Calculated properties

CaZnGe (P4/nmm, #129) by PET-MAD-S 1.6 (machine-learned potential) -> bulk modulus B 56 GPa
BaCu3Si (R3m) by DFT (LDA) -> volume 18 A^3/atom
Sb2SO6 (C2/c) by r²SCAN+D3(BJ) -> volume 14 A^3/atom
RbLiTeCl₆ (P312, #149) by HISS -> bulk modulus B 13 GPa
Sr2BiCl (R-3m) by hybrid DFT (HSE06) -> volume 36 A^3/atom
In₂Ga₄PAs₅ (Pmm2, #25) by PET-MAD-S 1.6 (machine-learned potential) -> formation enthalpy -0.4 eV/atom
CdVPd2 (P4/mmm), on the lattice of MgVPd2 by DFT (PBEsol) -> bulk resistivity × MFP, basal plane 8.929 10⁻¹⁶ Ω m², (ρλ)_c 10.01 10⁻¹⁶ Ω m²
Cu₂ZrBi₂ (P-3m1, #164) by HSE12 -> DOS within ~0.2 eV of E_F 0.261 states/eV per atom
In₂GaAl₃P₆ (C222, #21) by DFT (PBEsol) -> formation enthalpy -0.4 eV/atom
TiZnRhGa (I-4m2, #119) by PET-OMAD-S (machine-learned potential) -> formation enthalpy -0.5 eV/atom
ordered TlAuSe₀.₅Te₀.₂₅S₀.₂₅ (Imm2, #44) by DFT (LDA) -> volume 26 A^3/atom
HfPtNi2 (P4/mmm), on the lattice of HfPtPd2 by HSE12s -> DOS within ~0.2 eV of E_F 0.191 states/eV per atom, maximum local spin moment 0.066 μB
AgH₄MoNSe₄ (I-4, #82), at the lattice parameters of AgH₄MoNS₄ by r²SCAN+D3(BJ) (remark: without LO-TO splitting) -> ω_max(Γ) 3351 cm^-1
InGaSe2 (R3m) by DFT (PBEsol) (remark: without LO-TO splitting) -> ω_max(Γ) 192 cm^-1
ZrCrAu₈ (P4/m, #83) by DFT (LDA) (remark: doubtful) -> spin polarisation of the electronic states near the Fermi level 43.52 %
Li₂MgGeTe₄ (I-4, #82), (001) plane strained biaxially by +2%, remaining dimensions unchanged by DFT (PBEsol) -> ε_s 10
Y₂PdGe (Amm2, #38) by hybrid DFT (HSE06) -> volume 23 A^3/atom
LiNbO3-type ZnSnO3 (R3c), +1% biaxial strain in the (11-20) plane by DFT (PBEsol) (remark: doubtful) -> one-third of the trace of the high-frequency dielectric tensor 5.014, static refractive index n(0) averaged over directions 2.239
KBaSeCl (P4/mmm, #123) by PET-OMAD-S (machine-learned potential) (remark: without LO-TO splitting) -> ω_max(Γ) 149 cm^-1
ordered ZnS₀.₂₅Se₀.₂₅Te₀.₅ (I-42m, #121) by PET-MAD-S 1.6 (machine-learned potential) -> formation enthalpy -0.7 eV/atom
zinc-blende BeSe (F-43m) by DFT (LDA) -> calculated band gap E_g 3.8 eV [measured: band gap = 4.2 eV]
WRh (Pmma, #51), under biaxial strain of -1.2% in the (010) plane by hybrid DFT (HSE06) (remark: doubtful) -> strain-induced change in total energy 8.822 meV atom⁻¹
ordered Ba₀.₇₅Ca₀.₂₅Si₂ (R32, #155) by DFT (PBEsol) -> volume 24 A^3/atom
ordered Mg₀.₅Zn₀.₅Se (Pmc2₁, #26) by DFT (r2SCAN) -> formation enthalpy -1.1 eV/atom